Computed values

With transition-state theory on rev-vdW-DF2//r²SCAN+rVV10, we obtain for the reaction C4H9S* → C4H8 + S* + H* at a full inhibitor layer of butanethiol (bound by BuSH + OH* → C4H9S* + H2O; 3.8 per nm²) on hydroxylated m-HfO2(-111) (2.3 terminal OH/nm², 2.3 bridging OH/nm²) (1.31 nm² cell) (remark: r2SCAN+rVV10 missed its lab check on layers' densities and losses; the loss may only thin the layer; with estimated vibrations) a lg(r_net / s⁻¹) per site, competing pathways excluded, T = 150 °C of -16.5, a lg(r_net / s⁻¹) per site, competing pathways excluded, T = 250 °C of -10.9, a lg(r_net / s⁻¹) per site, competing pathways excluded, T = 350 °C of -7.0 and a lg(r_net / s⁻¹) per site, competing pathways excluded, T = 450 °C of -4.2.